{"compound": "hexagonal PtSn(101̄0)/cubic GaAs(110) interface", "method": "r2SCAN+rVV10", "closest atomic contact across the interface [Å]": 2.52, "dipole-induced potential shift at the interface [eV]": -0.540}
{"compound": "Fd-3m LaRu2(111) on P63/mmc MoS2(0001)", "method": "r2SCAN+rVV10", "closest atomic contact across the interface [Å]": 2.62, "dipole-induced potential shift at the interface [eV]": -1.85}